Simulation summary

- orthorhombic MgSiSbP [I212121, #24]: DFT (r2SCAN) bulk modulus 59 GPa
- orthorhombic erbium manganese silicide ErMnSi [Pnma, #62]: DFT (r2SCAN) width of the hyperbolic range of photon energy 0.00 eV, chroma C* 4, lightness L* 73, redness a* -2, yellowness b* -3, least plasma energy over polarisations 1.85 eV
- cubic Fe7Ir intermetallic [Im-3m, #229]: r2SCAN+DMFT at 600 K with a fixed double counting, paramagnetic, with an assumed rate for phonons resistivity at 600 K by DMFT 69 μΩ cm, paramagnet's Seebeck coefficient at 600 K by DMFT 3 μV/K
- tetragonal radium holmium palladium oxide RaHo2PdO5 [P4/mbm, #127]: PBEsol, with HSE06's band energies acoustic phonons' share of the electrons' resistance, to the nearest 5% 0.00 %, momentum relaxation time of electrons 2 fs, electron mobility from full matrix elements, along the best axis 3 cm²/(V s), size of the Seebeck coefficient with 10¹⁸ electrons per cm³, by that model 690 μV/K, electrons' density-of-states mass on HSE06's bands 8.21 mₑ, electron mobility in the basal plane, where the crystal is tetragonal, trigonal or hexagonal 1 cm²/(V s)